When Fe2Co (I4/mmm) (at 16 GPa) is calculated with MEAM (force field), the lowest zone-center optical phonon frequency (negative if imaginary) is 286.6 cm-1.
When Hg₅S₂Se₃ (Imm2, orthorhombic) is calculated with PET-MAD-S 1.6 (machine-learned potential), the lowest zone-center optical phonon frequency (negative if imaginary) is 19.59 cm-1.
When Tl₂Pb₂S₃ (C2/m, monoclinic) (biaxial ε_∥ = +2%, (001) plane) is calculated with rVV10, the lowest zone-center optical phonon frequency (negative if imaginary) is 33.77 cm-1.
When Li₃NbS₄ (P4̄3m, cubic) is calculated with PBEsol, the lowest zone-center optical phonon frequency (negative if imaginary) is 87.82 cm-1.